{"compound": "La3ON2", "space_group": "P-3m1", "method": "r²SCAN", "average Bader volume of La [Å3]": 20.3, "average Bader volume of N [Å3]": 16.4, "average Bader volume of O [Å3]": 14.8}
{"compound": "Sr2CaPt2", "space_group": "Immm", "method": "r²SCAN", "average Bader volume of Sr [Å3]": 21.3, "average Bader volume of Ca [Å3]": 16.5, "average Bader volume of Pt [Å3]": 40.0}
{"compound": "CsNpSe2F", "space_group": "P21/m", "method": "r²SCAN+rVV10", "average Bader volume of Cs [Å3]": 38.2, "average Bader volume of Np [Å3]": 20.0, "average Bader volume of Se [Å3]": 40.1, "average Bader volume of F [Å3]": 17.3}
{"compound": "LaF3", "space_group": "P63/mmc", "method": "r²SCAN", "average Bader volume of La [Å3]": 16.9, "average Bader volume of F [Å3]": 12.7}
{"compound": "Ti5FeRh6", "space_group": "Immm", "method": "r²SCAN", "average Bader volume of Ti [Å3]": 9.3, "average Bader volume of Fe [Å3]": 12.7, "average Bader volume of Rh [Å3]": 19.0}
{"compound": "LaZn3P3", "space_group": "P63/m", "method": "r²SCAN", "average Bader volume of La [Å3]": 21.1, "average Bader volume of Zn [Å3]": 16.1, "average Bader volume of P [Å3]": 26.5}
{"compound": "Rh3Ga2Al", "space_group": "P4/mmm", "method": "r²SCAN", "average Bader volume of Rh [Å3]": 17.9, "average Bader volume of Ga [Å3]": 10.8, "average Bader volume of Al [Å3]": 5.0}
{"compound": "Na3MoF6", "space_group": "P21/c", "method": "r²SCAN+U", "average Bader volume of Na [Å3]": 8.2, "average Bader volume of Mo [Å3]": 12.7, "average Bader volume of F [Å3]": 15.6}
{"compound": "MgInSn", "space_group": "I4mm", "method": "r²SCAN", "average Bader volume of Mg [Å3]": 8.5, "average Bader volume of In [Å3]": 31.1, "average Bader volume of Sn [Å3]": 33.8}
{"compound": "A15 W3Si", "method": "r²SCAN", "average Bader volume of W [Å3]": 15.2, "average Bader volume of Si [Å3]": 13.8}
{"compound": "Ni3TiSn2(PO4)6", "space_group": "R3", "method": "r²SCAN+U", "average Bader volume of Ni [Å3]": 8.8, "average Bader volume of Ti [Å3]": 7.0, "average Bader volume of Sn [Å3]": 11.0, "average Bader volume of P [Å3]": 2.9, "average Bader volume of O [Å3]": 14.9}
{"compound": "Rh3Se8", "space_group": "R-3", "method": "r²SCAN", "average Bader volume of Rh [Å3]": 15.8, "average Bader volume of Se [Å3]": 21.4}
{"compound": "K3RuO5", "space_group": "P3121", "method": "r²SCAN", "average Bader volume of K [Å3]": 19.4, "average Bader volume of Ru [Å3]": 10.7, "average Bader volume of O [Å3]": 16.9}
{"compound": "Rb2BiCu3F12", "space_group": "C2/m", "method": "r²SCAN+U", "average Bader volume of Rb [Å3]": 25.4, "average Bader volume of Bi [Å3]": 16.2, "average Bader volume of Cu [Å3]": 8.8, "average Bader volume of F [Å3]": 14.2}
{"compound": "TbCrO3", "space_group": "Pnma", "method": "r²SCAN+U", "average Bader volume of Tb [Å3]": 13.2, "average Bader volume of Cr [Å3]": 7.4, "average Bader volume of O [Å3]": 11.5}
{"compound": "WSe4Cl", "space_group": "P-1", "method": "r²SCAN+rVV10", "average Bader volume of W [Å3]": 13.3, "average Bader volume of Se [Å3]": 25.8, "average Bader volume of Cl [Å3]": 28.3}
{"compound": "Ca2Ag2USe6", "space_group": "C2/m", "method": "r²SCAN+rVV10", "average Bader volume of Ag [Å3]": 20.7, "average Bader volume of Ca [Å3]": 13.8, "average Bader volume of U [Å3]": 18.7, "average Bader volume of Se [Å3]": 34.1}
{"compound": "CsAg2AlF6", "space_group": "R-3", "method": "r²SCAN", "average Bader volume of Cs [Å3]": 33.8, "average Bader volume of Ag [Å3]": 20.9, "average Bader volume of Al [Å3]": 3.0, "average Bader volume of F [Å3]": 14.0}
{"compound": "Y6Sb5S", "space_group": "C2/m", "method": "r²SCAN+rVV10", "average Bader volume of Y [Å3]": 16.6, "average Bader volume of Sb [Å3]": 41.2, "average Bader volume of S [Å3]": 31.6}
{"compound": "Tl2PuSe3", "space_group": "C2/m", "method": "r²SCAN+rVV10", "average Bader volume of Tl [Å3]": 30.5, "average Bader volume of Pu [Å3]": 20.6, "average Bader volume of Se [Å3]": 32.4}
{"compound": "GaHfMoO6", "space_group": "P42nm", "method": "r²SCAN+U", "average Bader volume of Ga [Å3]": 7.1, "average Bader volume of Hf [Å3]": 9.9, "average Bader volume of Mo [Å3]": 9.4, "average Bader volume of O [Å3]": 12.4}
{"compound": "LiReCl6", "space_group": "C2/m", "method": "r²SCAN+rVV10", "average Bader volume of Li [Å3]": 3.4, "average Bader volume of Re [Å3]": 12.3, "average Bader volume of Cl [Å3]": 28.9}
{"compound": "Zr2TiNiPd3As4", "space_group": "Pm", "method": "r²SCAN", "average Bader volume of Zr [Å3]": 13.9, "average Bader volume of Ti [Å3]": 10.7, "average Bader volume of Ni [Å3]": 13.1, "average Bader volume of Pd [Å3]": 18.3, "average Bader volume of As [Å3]": 20.9}
{"compound": "Ca3Pd4Zn4", "space_group": "Immm", "method": "r²SCAN", "average Bader volume of Ca [Å3]": 14.2, "average Bader volume of Pd [Å3]": 26.5, "average Bader volume of Zn [Å3]": 18.0}